First-principles data

rock-salt sodium bromide; r2SCAN; ν_VRH 0.248; aggregate compressional wave velocity VP 3.548 km s⁻¹; isotropic aggregate VS 2.054 km s⁻¹; θD from elastic constants 228.0 K; vs measured: Poisson's ratio = 0.26 (cubic, 293 K, polycrystal average from single-crystal data), longitudinal speed of sound = 3.357 km/s (rock salt, 298 K, Hill average of single-crystal elastic constants, ultrasonic pulse), transverse speed of sound = 1.912 km/s (NaCl structure, polycrystal, derived from elastic constants and density, VRH average), Debye temperature = 213.4 K (rock salt, 298 K, from elastic constants, Hill average of room-temperature elastic constants)